Calculated properties

Q: What does LAK give for ZnMg3Cl8 in #1 (remark: doubtful: it includes the strain energy of another functional's geometry)?
A: The heat of formation is -2.0 eV atom⁻¹.

Q: What does RPBE give for Mn2RuGe in Ama2 (remark: doubtful: it includes the strain energy of another functional's geometry)?
A: The heat of formation is -0.1 eV atom⁻¹.

Task: estimate the LDA result for SnSi3 in #164 (remark: doubtful: it includes the strain energy of another functional's geometry).
Answer: heat of formation 0.1 eV atom⁻¹

Q: What does r²SCAN give for Co4Fe3MnB4 in #38 (remark: doubtful: it includes the strain energy of another functional's geometry)?
A: The heat of formation is -0.2 eV atom⁻¹.

Q: What does r²SCAN give for WNbTa4CN5 in #6 (remark: doubtful: it includes the strain energy of another functional's geometry)?
A: The heat of formation is -1.1 eV atom⁻¹.

Task: estimate the SevenNet-l3i5 (machine-learned potential) result for Zn4Cd3MgO8 in #166.
Answer: heat of formation -1.3 eV atom⁻¹

Q: What does r2SCAN+D3(BJ) give for tantalum iridium telluride in #31?
A: The heat of formation is -0.4 eV atom⁻¹.

Task: estimate the MACE-MPA-0+D3(BJ) (machine-learned potential) result for Hf3Se5S in #157.
Answer: heat of formation -1.4 eV atom⁻¹